Computed values

Zr4C3P (R-3m) was studied in DFT-HSE06 (remark: doubtful: it includes the strain energy of another functional's geometry), where its E_form equals -1.14 eV atom⁻¹. A (110)-oriented surface of Mn-Pt-Cu-Al compound MnPtCuAl (F4̄3m, no. 216) (10.6 Å thick layer) was studied in DFT-r2SCAN, where its E_vac − EF equals 4.60 eV. the Lu-Zn compound LuZn₂ (Imma, no. 74) was studied in DFT-HSE06, where its computed band gap Eg equals 0.00 eV. Within PET-OMat-S (machine-learned potential), BeTl₂SiTe₄(100) surface (I4̄2m, no. 121) (4.2 Å thick layer) is found to have a γ_surf of 0.16 J m⁻². Within DFT (LDA), a Te_{In}[0] center (site 2 of 7) in In₇GaTe₃Se₅ (P3m1, no. 156) (48-atom supercell, referenced to the pure elements) (remark: doubtful: it includes the strain energy of another functional's geometry) is found to have an E_form of 2.00 eV. Within r2SCAN+SOC, the tantalum tungsten silicide TaWSi₄ (P4/mmm, no. 123) is found to have a density of states within about 0.2 eV of the Fermi energy of 0.194 states/eV per atom. Within PET-MAD-S 1.6 (machine-learned potential), Te substituting for S in RhSnS (P-1) (1 in 12) is found to have a substitution energy E_sub of 0.68 eV. Within PBEsol+D3(BJ), the (100) surface of Ga5P2As2Sb (C2) (17.9 Å film) is found to have a conduction band minimum below the vacuum level of 3.64 eV. the Y-Co-Al compound Y₂CoAl (P4/mmm, no. 123) was studied in r2SCAN-L, where its density of states within about 0.2 eV of the Fermi energy equals 0.503 states/eV per atom, its average band velocity magnitude at EF equals 3.942 10⁵ m/s, its spin polarisation of the electronic states near the Fermi level equals 4.97 % and its maximum site-projected spin moment equals 1.395 Bohr magnetons. Within DFT-r2SCAN, the Pt-Ni compound Pt₂Ni₅ (C2/m, no. 12) is found to have a volume of 12.1 Å^3/atom. V substituting for Hf in ScHfN2 (P4/mmm) (1 in 8) was studied in DFT-r2SCAN (remark: doubtful), where its substitution energy E_sub equals 1.43 eV. Within mBEEF, the La-Rh-Sn compound LaRh₄Sn₆ (I4̄2m, no. 121) (remark: doubtful: it includes the strain energy of another functional's geometry) is found to have an E_form of -0.71 eV atom⁻¹. the Ni-Fe-Co-Pd compound Ni₂Fe₂CoPd₂ (Pm, no. 6) was studied in PBEsol+DMFT, where its maximum long-time d-shell magnetic moment in the paramagnetic phase equals 2.437 Bohr magnetons and its maximum instantaneous local moment of a d shell equals 2.712 Bohr magnetons. Within BLYP, Y4GeSnSe2 (I-4m2) is found to have a density of states within about 0.4 eV of the Fermi energy of 0.219 states/eV per atom. A 2D sheet of HfSSe (C2/m, no. 12) (3L) was studied in HISS, where its computed minimum direct energy gap equals 1.861 eV and its direction-averaged hole mass mh (harmonic mean) equals 0.222 m₀. Se substituting for S in Cd3STe2 (P3m1) (1 in 4) was studied in r2SCAN0, where its computed largest Eg near the Fermi energy equals 1.915 eV and its computed highest occupied to lowest unoccupied eigenvalue gap equals 1.915 eV. Within DFT-PBEsol, a (110)-oriented surface of zirconium molybdenum oxide ZrMoO₄ (I4₁/amd, no. 141) (7.0 Å thick layer) is found to have an ionization potential (IP) of 3.56 eV. Within BLYP, Pt2Al3 (P-3m1) is found to have a density of states within about 0.4 eV of the Fermi energy of 0.189 states/eV per atom. the Al-Co-Ni compound Al₁₂CoNi₂ (C2/m, no. 12) was studied in DFT-r2SCAN, where its density of states within about 0.4 eV of the Fermi energy equals 0.355 states/eV per atom. Within DFT-PBEsol, the La-Mn-Ir compound La₂MnIr₃ (R3̄m, no. 166) is found to have a density of states within about 0.4 eV of the Fermi energy of 0.693 states/eV per atom, a spin polarisation of the electronic states near the Fermi level of -9.81 % and a maximum site-projected spin moment of 2.856 Bohr magnetons. Within DFT (LDA), a Va_{Ca}[0] center in a sheet of CaPS₃ (40-atom supercell) (remark: doubtful) is found to have an ionization potential (IP) of 6.87 eV. A (010)-oriented surface of barium lanthanum oxide Ba₂LaO₃ (Immm, no. 71) (10.6 Å thick layer) was studied in rev-vdW-DF2 (remark: doubtful: it includes the strain energy of another functional's geometry), where its γ_surf equals 0.51 J m⁻². Within MACE-MPA-0 (machine-learned potential), a (110)-oriented surface of hafnium zirconium vanadium nitride HfZr₃VN₅ (I4mm, no. 107) (6.7 Å thick layer) (remark: not the ground state) is found to have a γ_surf of 1.30 J m⁻². SrCaMgAsSb (Cmc2₁, no. 36) was studied in HISS, where its computed minimum direct energy gap equals 1.971 eV. Within TPSS, anti-CdCl2-type Cs₂O(112̄0) surface (12.4 Å thick layer) (remark: doubtful: it includes the strain energy of another functional's geometry) is found to have a γ_surf of 0.14 J m⁻². An Y_{Ca} center (16-fold site) in Ca-Au-Ga compound Ca₃Au₂Ga₇ (C2/m, no. 12) (1 in every 9 substituted) was studied in HSE12, where its density of states within about 0.4 eV of the Fermi energy equals 0.271 states/eV per atom. A (100)-oriented surface of In-Sn-Bi compound InSnBi (I4mm, no. 107) (9.0 Å thick layer) was studied in DFT-PBEsol, where its γ_surf equals 0.46 J m⁻². Ba₂PdPH(010) surface (P2₁/m, no. 11) (6.6 Å thick layer) was studied in DFT-HSE06, where its ionization potential (IP) equals 2.94 eV. Within r2SCAN+rVV10, a Va_{I}[0] center (site 3 of 4) in rubidium iron iodide Rb₂FeI₄ (P2₁, no. 4) (28-atom supercell, referenced to the pure elements) (remark: doubtful: it includes the strain energy of another functional's geometry) is found to have an E_form of 2.78 eV. A Pt_{Ge} center in manganese cobalt germanide MnCo₂Ge (Fm3̄m, no. 225) (1 in every 8 substituted) was studied in AM05 (remark: doubtful: it includes the strain energy of another functional's geometry), where its substitution energy E_sub equals 1.59 eV. Within DFT-r2SCAN, the hafnium aluminum gallium sulfide Hf₈Al₃GaS₂ (P1, no. 1) is found to have a density of 10.26 g/cm³, a mean NN distance of 2.490 Å, a lattice constant a of 6.032 Å, a b of 6.934 Å, a cell length c of 6.967 Å and an avg. NN distance (Ga) of 2.508 Å. The (11-20) surface of Pt3Ni (R-3m) (4.1 Å film) was studied in HSE03, where its density of states within about 0.2 eV of the Fermi energy equals 0.343 states/eV per atom, its spin polarisation of the electronic states near the Fermi level equals -30.68 % and its maximum site-projected spin moment equals 1.383 Bohr magnetons.